Relaxed structures from a DFT study of MoO2(acac)2 adsorbed on Mo(110) precovered with 4.6 O per nm²

They can include metastable forms and reference structures, such as a clean host or a free molecule. Learned potentials proposed many of the starting structures, and made any amorphous part.

A slab (C10H14Mo101O14), relaxed in rev-vdW-DF2 with the first 50 atoms held:
139
Lattice="13.6343 0 0 -4.5448 12.8545 0 0 0 25" pbc="T T F"
Mo 0 0 6
Mo 2.727 0 6
Mo 5.454 0 6
Mo 8.181 0 6
Mo 10.907 0 6
Mo -0.909 2.571 6
Mo 1.818 2.571 6
Mo 4.545 2.571 6
Mo 7.272 2.571 6
Mo 9.998 2.571 6
Mo -1.818 5.142 6
Mo 0.909 5.142 6
Mo 3.636 5.142 6
Mo 6.363 5.142 6
Mo 9.089 5.142 6
Mo -2.727 7.713 6
Mo 0 7.713 6
Mo 2.727 7.713 6
Mo 5.454 7.713 6
Mo 8.181 7.713 6
Mo -3.636 10.284 6
Mo -0.909 10.284 6
Mo 1.818 10.284 6
Mo 4.545 10.284 6
Mo 7.272 10.284 6
Mo 0.909 1.286 8.226
Mo 3.636 1.286 8.226
Mo 6.363 1.286 8.226
Mo 9.089 1.286 8.226
Mo 11.816 1.286 8.226
Mo 0 3.856 8.226
Mo 2.727 3.856 8.226
Mo 5.454 3.856 8.226
Mo 8.181 3.856 8.226
Mo 10.907 3.856 8.226
Mo -0.909 6.427 8.226
Mo 1.818 6.427 8.226
Mo 4.545 6.427 8.226
Mo 7.272 6.427 8.226
Mo 9.999 6.427 8.226
Mo -1.818 8.998 8.226
Mo 0.909 8.998 8.226
Mo 3.636 8.998 8.226
Mo 6.363 8.998 8.226
Mo 9.089 8.998 8.226
Mo -2.727 11.569 8.226
Mo 0 11.569 8.226
Mo 2.727 11.569 8.226
Mo 5.454 11.569 8.226
Mo 8.181 11.569 8.226
Mo 2.739 0.013 10.449
Mo 1.826 2.579 10.449
Mo 7.28 2.577 10.432
Mo 11.802 5.13 10.448
Mo -2.715 7.686 10.438
Mo 0.007 7.714 10.444
Mo 5.467 7.716 10.448
Mo 8.202 7.67 10.436
Mo -0.908 10.298 10.438
Mo 1.832 10.277 10.448
Mo 9.985 10.254 10.437
Mo 6.366 12.846 10.447
Mo 5.453 0 10.487
Mo 8.19 0.007 10.492
Mo 4.54 2.576 10.505
Mo 9.977 2.571 10.457
Mo 12.722 2.568 10.482
Mo 6.367 5.135 10.472
Mo 9.076 5.148 10.45
Mo 0.905 5.153 10.467
Mo 3.641 5.152 10.499
Mo 2.733 7.715 10.454
Mo 4.559 10.282 10.471
Mo 7.299 10.252 10.454
Mo 9.075 12.836 10.492
Mo 10.868 3.831 12.548
Mo -1.731 8.993 12.536
Mo 0.925 1.294 12.63
Mo 6.349 1.293 12.631
Mo 1.76 6.449 12.621
Mo 4.543 6.388 12.64
Mo 7.226 6.431 12.601
Mo 6.483 8.929 12.591
Mo 1.009 9.021 12.596
Mo 3.668 9.026 12.645
Mo -2.629 11.553 12.637
Mo 9.074 1.25 12.664
Mo 11.757 1.302 12.692
Mo 5.494 3.714 12.652
Mo 8.158 3.83 12.679
Mo -0.014 3.861 12.662
Mo 2.652 3.885 12.72
Mo -0.906 6.38 12.723
Mo 10.018 6.465 12.653
Mo 9.176 9.053 12.659
Mo 5.574 11.521 12.674
Mo 0.06 11.597 12.696
Mo 2.746 11.558 12.669
Mo 8.21 11.624 12.719
Mo 3.43 1.278 12.784
O 12.177 2.995 13.827
O 8.609 5.484 13.806
O 3.118 5.561 13.84
O 5.135 9.825 13.805
O 4.199 12.461 13.831
O 13.2 0.439 13.856
O 4.059 2.9 13.872
O 9.623 10.572 13.928
O 1.472 12.585 13.866
O -1.262 12.394 14.033
O -0.41 8.838 14.225
C -0.216 7.461 14.637
Mo -1.817 10.441 14.837
C -1.498 6.806 14.985
H -1.401 5.761 15.308
H 1.82 7.808 15.347
C 0.877 7.348 15.683
C -2.533 7.509 15.675
O -2.609 8.786 15.784
H 1.074 6.291 15.913
O -0.171 10.775 15.998
O -2.865 11.672 16.049
H 10.083 5.667 16.198
H 9.052 7.128 16.162
C 10.048 6.739 16.42
H 2.041 12.283 16.373
H 0.587 1.123 16.533
H 0.554 7.862 16.607
C 0.007 11.814 16.747
C -2.36 12.598 16.802
C -1 12.725 17.106
C 1.414 11.992 17.233
C 1.169 0.694 17.363
H 10.192 6.897 17.501
H 1.804 11.036 17.609
H 3.836 0.704 17.743
H 0.458 0.14 17.995
H 1.632 1.494 17.951
H 1.491 12.759 18.012

A slab (C10H14Mo101O14), relaxed in rev-vdW-DF2 with the first 50 atoms held:
139
Lattice="13.6343 0 0 -4.5448 12.8545 0 0 0 25" pbc="T T F"
Mo 0 0 6
Mo 2.727 0 6
Mo 5.454 0 6
Mo 8.181 0 6
Mo 10.907 0 6
Mo -0.909 2.571 6
Mo 1.818 2.571 6
Mo 4.545 2.571 6
Mo 7.272 2.571 6
Mo 9.998 2.571 6
Mo -1.818 5.142 6
Mo 0.909 5.142 6
Mo 3.636 5.142 6
Mo 6.363 5.142 6
Mo 9.089 5.142 6
Mo -2.727 7.713 6
Mo 0 7.713 6
Mo 2.727 7.713 6
Mo 5.454 7.713 6
Mo 8.181 7.713 6
Mo -3.636 10.284 6
Mo -0.909 10.284 6
Mo 1.818 10.284 6
Mo 4.545 10.284 6
Mo 7.272 10.284 6
Mo 0.909 1.286 8.226
Mo 3.636 1.286 8.226
Mo 6.363 1.286 8.226
Mo 9.089 1.286 8.226
Mo 11.816 1.286 8.226
Mo 0 3.856 8.226
Mo 2.727 3.856 8.226
Mo 5.454 3.856 8.226
Mo 8.181 3.856 8.226
Mo 10.907 3.856 8.226
Mo -0.909 6.427 8.226
Mo 1.818 6.427 8.226
Mo 4.545 6.427 8.226
Mo 7.272 6.427 8.226
Mo 9.999 6.427 8.226
Mo -1.818 8.998 8.226
Mo 0.909 8.998 8.226
Mo 3.636 8.998 8.226
Mo 6.363 8.998 8.226
Mo 9.089 8.998 8.226
Mo -2.727 11.569 8.226
Mo 0 11.569 8.226
Mo 2.727 11.569 8.226
Mo 5.454 11.569 8.226
Mo 8.181 11.569 8.226
Mo 4.519 2.582 10.42
Mo 10.001 2.569 10.388
Mo 0.921 5.169 10.445
Mo 11.788 5.153 10.438
Mo 0.012 7.702 10.39
Mo 2.736 7.702 10.447
Mo 5.468 7.719 10.435
Mo 8.176 7.71 10.449
Mo 6.367 12.851 10.432
Mo 2.697 0.017 10.465
Mo 8.189 0.005 10.455
Mo 13.628 0.001 10.497
Mo -0.907 2.567 10.468
Mo 1.823 2.57 10.483
Mo 7.262 2.572 10.466
Mo 3.659 5.132 10.481
Mo 9.096 5.136 10.47
Mo 6.353 5.158 10.471
Mo -2.713 7.697 10.465
Mo -0.913 10.283 10.479
Mo 1.829 10.255 10.473
Mo 4.539 10.273 10.476
Mo 7.284 10.274 10.513
Mo 9.968 10.283 10.485
Mo 0.914 12.838 10.49
Mo -0.05 3.944 12.518
Mo 3.626 1.24 12.644
Mo 6.304 1.326 12.582
Mo 9.053 1.256 12.648
Mo 11.664 1.321 12.571
Mo 8.244 3.829 12.572
Mo 7.232 6.423 12.623
Mo 10.056 6.383 12.644
Mo 1.783 6.504 12.561
Mo -1.722 8.931 12.572
Mo 3.766 8.963 12.65
Mo -0.002 11.546 12.615
Mo 5.41 11.572 12.58
Mo 2.789 3.762 12.707
Mo 5.478 3.76 12.678
Mo 10.854 3.829 12.721
Mo 4.477 6.471 12.668
Mo 0.963 9.013 12.655
Mo 6.47 8.958 12.715
Mo 9.169 8.99 12.66
Mo -2.761 11.582 12.695
Mo -0.877 6.427 12.758
Mo 2.701 11.583 12.758
Mo 8.215 11.681 12.805
Mo 0.846 1.383 12.857
O 6.867 4.756 13.801
O 3.098 5.537 13.811
O -2.968 9.852 13.832
O 5.03 10.009 13.833
O 7.627 0.413 13.859
O 1.177 3.162 13.935
O 7.856 9.988 13.857
O 1.331 10.611 13.881
O -1.322 12.489 13.86
O 12.866 0.527 13.995
H 9.35 6.741 14.532
C 11.224 5.403 14.622
O 11.183 4.001 14.728
Mo -0.657 2.551 14.811
C -1.138 6.054 15.012
C 9.975 6.047 15.209
H -1.231 7.123 15.249
H 9.273 5.269 15.539
C -0.141 5.4 15.782
O 0.752 1.47 15.854
O -0.103 4.138 16.006
H 10.225 6.724 16.04
O 11.559 1.785 16.06
H 1.918 5.869 16.061
H -2.258 12.207 16.165
H 0.831 7.28 16.258
C 0.941 6.204 16.444
H 5.171 12.744 16.375
C 0.507 0.439 16.602
C 11.658 0.683 16.726
C 12.863 0.009 16.981
C -2.813 12.556 17.051
C 10.354 0.148 17.237
H 0.924 6.005 17.526
H 2.399 0.392 17.589
H 8.26 11.959 17.583
H -3.057 11.704 17.695
H 9.825 0.93 17.8
H 5.94 12.114 17.866

A slab (C10H14Mo101O14), relaxed in rev-vdW-DF2 with the first 50 atoms held:
139
Lattice="13.6343 0 0 -4.5448 12.8545 0 0 0 25" pbc="T T F"
Mo 0 0 6
Mo 2.727 0 6
Mo 5.454 0 6
Mo 8.181 0 6
Mo 10.907 0 6
Mo -0.909 2.571 6
Mo 1.818 2.571 6
Mo 4.545 2.571 6
Mo 7.272 2.571 6
Mo 9.998 2.571 6
Mo -1.818 5.142 6
Mo 0.909 5.142 6
Mo 3.636 5.142 6
Mo 6.363 5.142 6
Mo 9.089 5.142 6
Mo -2.727 7.713 6
Mo 0 7.713 6
Mo 2.727 7.713 6
Mo 5.454 7.713 6
Mo 8.181 7.713 6
Mo -3.636 10.284 6
Mo -0.909 10.284 6
Mo 1.818 10.284 6
Mo 4.545 10.284 6
Mo 7.272 10.284 6
Mo 0.909 1.286 8.226
Mo 3.636 1.286 8.226
Mo 6.363 1.286 8.226
Mo 9.089 1.286 8.226
Mo 11.816 1.286 8.226
Mo 0 3.856 8.226
Mo 2.727 3.856 8.226
Mo 5.454 3.856 8.226
Mo 8.181 3.856 8.226
Mo 10.907 3.856 8.226
Mo -0.909 6.427 8.226
Mo 1.818 6.427 8.226
Mo 4.545 6.427 8.226
Mo 7.272 6.427 8.226
Mo 9.999 6.427 8.226
Mo -1.818 8.998 8.226
Mo 0.909 8.998 8.226
Mo 3.636 8.998 8.226
Mo 6.363 8.998 8.226
Mo 9.089 8.998 8.226
Mo -2.727 11.569 8.226
Mo 0 11.569 8.226
Mo 2.727 11.569 8.226
Mo 5.454 11.569 8.226
Mo 8.181 11.569 8.226
Mo 2.744 0.012 10.435
Mo 5.445 0.009 10.445
Mo 11.789 5.123 10.435
Mo 9.065 5.15 10.443
Mo -0.009 7.701 10.427
Mo 5.474 7.715 10.438
Mo 8.21 7.679 10.443
Mo 10.913 7.688 10.435
Mo -0.898 10.292 10.448
Mo 9.98 10.263 10.438
Mo 6.373 12.849 10.425
Mo -0.901 2.569 10.487
Mo 1.836 2.575 10.457
Mo 4.543 2.581 10.49
Mo 7.264 2.561 10.466
Mo 9.965 2.566 10.485
Mo 0.91 5.145 10.462
Mo 3.658 5.146 10.5
Mo 6.389 5.141 10.475
Mo 2.728 7.704 10.457
Mo 1.836 10.268 10.478
Mo 4.553 10.28 10.478
Mo 7.28 10.269 10.458
Mo 9.076 12.846 10.486
Mo 3.63 12.853 10.475
Mo 10.88 3.862 12.534
Mo -1.732 9.01 12.528
Mo 9.146 1.19 12.605
Mo 0.936 1.276 12.623
Mo 5.471 3.804 12.617
Mo 1.786 6.441 12.585
Mo 7.251 6.468 12.596
Mo 6.463 8.956 12.585
Mo -2.67 11.577 12.631
Mo 0.003 11.615 12.616
Mo 5.518 11.563 12.648
Mo 6.423 1.194 12.665
Mo 11.75 1.315 12.711
Mo -0.005 3.849 12.663
Mo 2.67 3.851 12.715
Mo -0.897 6.384 12.691
Mo 4.542 6.41 12.657
Mo 10.069 6.526 12.698
Mo 0.976 8.966 12.679
Mo 3.713 8.968 12.681
Mo 9.165 9.066 12.653
Mo 2.606 11.571 12.651
Mo 8.185 11.639 12.713
Mo 3.582 1.278 12.758
Mo 8.173 3.857 12.819
O 7.801 2.162 13.842
O 12.176 3.015 13.831
O 3.099 5.541 13.83
O 8.591 5.535 13.831
O 5.146 9.928 13.801
O 13.195 0.45 13.858
O 4.135 2.912 13.86
O 2.378 9.961 13.858
O 9.604 10.59 13.917
O -1.24 12.394 14.012
O -0.546 8.781 14.278
C -0.511 7.381 14.65
Mo -1.885 10.439 14.82
C -1.878 6.809 14.877
H -1.856 5.767 15.225
H 1.489 7.537 15.482
C 10.791 7.585 15.61
C 0.497 7.142 15.752
O -2.777 8.858 15.773
H 0.599 6.065 15.948
O -0.223 10.768 15.96
O -2.898 11.743 16.006
H 9.611 5.841 16.125
H 8.754 7.408 16.248
H 2.006 12.281 16.224
C 9.716 6.896 16.401
H 0.608 1.213 16.5
H 0.17 7.645 16.681
C -0.015 11.819 16.684
C -2.366 12.653 16.757
C 1.411 11.998 17.11
C -0.999 12.749 17.052
C 1.193 0.776 17.325
H 9.965 6.975 17.472
H 1.82 11.043 17.469
H 3.861 0.728 17.677
H 1.681 1.57 17.901
H 1.525 12.772 17.878
H 0.479 0.242 17.971

A slab (C10H14Mo101O14), relaxed in rev-vdW-DF2 with the first 50 atoms held:
139
Lattice="13.6343 0 0 -4.5448 12.8545 0 0 0 25" pbc="T T F"
Mo 0 0 6
Mo 2.727 0 6
Mo 5.454 0 6
Mo 8.181 0 6
Mo 10.907 0 6
Mo -0.909 2.571 6
Mo 1.818 2.571 6
Mo 4.545 2.571 6
Mo 7.272 2.571 6
Mo 9.998 2.571 6
Mo -1.818 5.142 6
Mo 0.909 5.142 6
Mo 3.636 5.142 6
Mo 6.363 5.142 6
Mo 9.089 5.142 6
Mo -2.727 7.713 6
Mo 0 7.713 6
Mo 2.727 7.713 6
Mo 5.454 7.713 6
Mo 8.181 7.713 6
Mo -3.636 10.284 6
Mo -0.909 10.284 6
Mo 1.818 10.284 6
Mo 4.545 10.284 6
Mo 7.272 10.284 6
Mo 0.909 1.286 8.226
Mo 3.636 1.286 8.226
Mo 6.363 1.286 8.226
Mo 9.089 1.286 8.226
Mo 11.816 1.286 8.226
Mo 0 3.856 8.226
Mo 2.727 3.856 8.226
Mo 5.454 3.856 8.226
Mo 8.181 3.856 8.226
Mo 10.907 3.856 8.226
Mo -0.909 6.427 8.226
Mo 1.818 6.427 8.226
Mo 4.545 6.427 8.226
Mo 7.272 6.427 8.226
Mo 9.999 6.427 8.226
Mo -1.818 8.998 8.226
Mo 0.909 8.998 8.226
Mo 3.636 8.998 8.226
Mo 6.363 8.998 8.226
Mo 9.089 8.998 8.226
Mo -2.727 11.569 8.226
Mo 0 11.569 8.226
Mo 2.727 11.569 8.226
Mo 5.454 11.569 8.226
Mo 8.181 11.569 8.226
Mo 2.745 0.009 10.447
Mo 1.832 2.575 10.449
Mo 7.276 2.578 10.428
Mo 11.807 5.128 10.442
Mo -2.712 7.684 10.438
Mo 0.013 7.708 10.444
Mo 5.479 7.703 10.444
Mo -0.902 10.293 10.44
Mo 1.829 10.282 10.44
Mo 4.557 10.286 10.442
Mo 9.997 10.251 10.432
Mo 5.454 0.001 10.491
Mo 8.175 0.012 10.48
Mo 4.542 2.573 10.504
Mo 9.976 2.575 10.453
Mo 12.725 2.566 10.481
Mo 3.648 5.144 10.498
Mo 6.362 5.128 10.461
Mo 9.062 5.149 10.46
Mo 0.912 5.152 10.467
Mo 2.75 7.711 10.46
Mo 8.191 7.675 10.479
Mo 7.311 10.245 10.453
Mo 6.364 12.841 10.455
Mo 9.084 12.83 10.488
Mo -1.74 8.974 12.545
Mo 0.944 1.275 12.628
Mo 6.367 1.279 12.633
Mo 5.522 3.748 12.643
Mo 10.879 3.832 12.556
Mo 1.757 6.425 12.629
Mo 10.083 6.398 12.633
Mo 1.013 8.995 12.59
Mo 3.662 8.984 12.57
Mo 6.357 9.025 12.595
Mo -2.622 11.525 12.637
Mo 5.573 11.542 12.583
Mo 9.077 1.277 12.654
Mo 11.787 1.322 12.686
Mo 8.16 3.846 12.681
Mo -0.005 3.85 12.655
Mo 2.665 3.869 12.718
Mo -0.882 6.365 12.738
Mo 4.538 6.409 12.661
Mo 7.229 6.448 12.693
Mo 9.2 9.021 12.705
Mo 2.82 11.496 12.694
Mo 0.087 11.584 12.691
Mo 8.22 11.623 12.716
Mo 3.457 1.265 12.784
O 12.194 3.006 13.839
O 3.129 5.543 13.842
O 8.687 5.457 13.815
O 7.68 8.12 13.812
O 4.26 12.475 13.814
O 13.205 0.438 13.852
O 4.093 2.889 13.852
O 9.602 10.601 13.935
O 1.517 12.561 13.851
O -1.237 12.388 14.022
O -0.39 8.833 14.221
C -0.181 7.462 14.647
Mo -1.79 10.436 14.842
C -1.457 6.804 15.006
H -1.359 5.76 15.332
H 1.852 7.839 15.345
C 0.917 7.37 15.689
C -2.5 7.507 15.682
O -2.576 8.785 15.789
H 1.129 6.318 15.925
H 9.072 7.087 16.04
O -0.133 10.779 15.981
O -2.822 11.675 16.054
H 10.139 5.665 16.244
H 2.089 12.263 16.341
C 10.056 6.747 16.398
H 0.648 1.148 16.52
H 0.59 7.884 16.611
C 0.052 11.819 16.727
C -2.312 12.608 16.796
C -0.95 12.733 17.09
C 1.462 11.991 17.206
C 1.222 0.71 17.353
H 10.112 6.977 17.473
H 1.843 11.037 17.598
H 3.892 0.715 17.721
H 1.688 1.506 17.945
H 0.501 0.162 17.978
H 1.548 12.769 17.973

A slab (C10H14Mo101O14), relaxed in rev-vdW-DF2 with the first 50 atoms held:
139
Lattice="13.6343 0 0 -4.5448 12.8545 0 0 0 25" pbc="T T F"
Mo 0 0 6
Mo 2.727 0 6
Mo 5.454 0 6
Mo 8.181 0 6
Mo 10.907 0 6
Mo -0.909 2.571 6
Mo 1.818 2.571 6
Mo 4.545 2.571 6
Mo 7.272 2.571 6
Mo 9.998 2.571 6
Mo -1.818 5.142 6
Mo 0.909 5.142 6
Mo 3.636 5.142 6
Mo 6.363 5.142 6
Mo 9.089 5.142 6
Mo -2.727 7.713 6
Mo 0 7.713 6
Mo 2.727 7.713 6
Mo 5.454 7.713 6
Mo 8.181 7.713 6
Mo -3.636 10.284 6
Mo -0.909 10.284 6
Mo 1.818 10.284 6
Mo 4.545 10.284 6
Mo 7.272 10.284 6
Mo 0.909 1.286 8.226
Mo 3.636 1.286 8.226
Mo 6.363 1.286 8.226
Mo 9.089 1.286 8.226
Mo 11.816 1.286 8.226
Mo 0 3.856 8.226
Mo 2.727 3.856 8.226
Mo 5.454 3.856 8.226
Mo 8.181 3.856 8.226
Mo 10.907 3.856 8.226
Mo -0.909 6.427 8.226
Mo 1.818 6.427 8.226
Mo 4.545 6.427 8.226
Mo 7.272 6.427 8.226
Mo 9.999 6.427 8.226
Mo -1.818 8.998 8.226
Mo 0.909 8.998 8.226
Mo 3.636 8.998 8.226
Mo 6.363 8.998 8.226
Mo 9.089 8.998 8.226
Mo -2.727 11.569 8.226
Mo 0 11.569 8.226
Mo 2.727 11.569 8.226
Mo 5.454 11.569 8.226
Mo 8.181 11.569 8.226
Mo 4.562 2.575 10.405
Mo 3.633 5.129 10.438
Mo 9.059 5.159 10.416
Mo 8.177 7.698 10.43
Mo 1.79 10.315 10.425
Mo 7.276 10.252 10.401
Mo 9.995 10.261 10.432
Mo 2.711 0.011 10.466
Mo 5.441 0.016 10.458
Mo 8.175 0.008 10.492
Mo -0.904 2.581 10.484
Mo 1.807 2.579 10.468
Mo 7.276 2.581 10.49
Mo 10.009 2.577 10.474
Mo -1.816 5.134 10.473
Mo 6.355 5.145 10.487
Mo 0.91 5.156 10.475
Mo -0.006 7.73 10.487
Mo 2.72 7.736 10.463
Mo 5.447 7.706 10.474
Mo 10.9 7.703 10.47
Mo -0.915 10.316 10.458
Mo 4.525 10.295 10.458
Mo 6.365 12.848 10.462
Mo 9.087 12.848 10.479
Mo 8.179 11.539 12.536
Mo 3.623 1.317 12.634
Mo 6.236 1.362 12.638
Mo 2.785 3.848 12.577
Mo 10.823 3.918 12.555
Mo 5.381 3.966 12.635
Mo -1.843 9.022 12.608
Mo 6.355 8.98 12.617
Mo 3.56 9.081 12.582
Mo 0.001 11.562 12.63
Mo 5.522 11.585 12.646
Mo 0.917 1.278 12.677
Mo 9.058 1.288 12.658
Mo 8.191 3.842 12.713
Mo -0.932 6.446 12.678
Mo 1.85 6.395 12.671
Mo 7.369 6.402 12.682
Mo 4.47 6.503 12.655
Mo 9.953 6.453 12.658
Mo 0.896 9.017 12.67
Mo 8.947 8.994 12.66
Mo 2.73 11.578 12.68
Mo 11.845 1.343 12.804
Mo -0.024 3.921 12.802
Mo -2.68 11.502 12.75
O 7.673 2.194 13.828
O 0.514 7.379 13.836
O -2.338 7.474 13.824
O 4.931 8.109 13.808
O 4.143 12.472 13.833
O 12.133 3.049 13.864
O 1.49 4.729 13.858
O 6.762 4.867 13.851
O 9.45 10.577 13.923
O 7.003 12.543 13.941
C -1.428 12.309 14.616
C 2.723 0.932 14.669
O 1.287 1.101 14.669
H -0.301 12.205 14.672
Mo 8.972 12.394 14.851
C -2.007 11.426 15.602
H -0.264 10.143 15.739
C 3.288 1.708 15.846
H 3.004 2.768 15.775
H 4.386 1.647 15.862
O 7.794 11.069 15.917
H -1.837 9.324 16
H 5.496 9.694 16.024
O 12.77 0.959 16.112
O -3.171 11.66 16.091
C -1.268 10.252 16.17
H 11.071 2.963 16.401
C 6.718 11.352 16.571
C 11.637 0.943 16.732
H 2.89 1.307 16.798
C 5.886 10.162 16.945
C 6.319 12.647 16.93
C 11.195 2.277 17.254
H -1.194 10.389 17.261
H 6.517 9.408 17.439
H 5.379 12.755 17.468
H 5.045 10.429 17.595
H 10.255 2.213 17.814
H 11.982 2.704 17.892
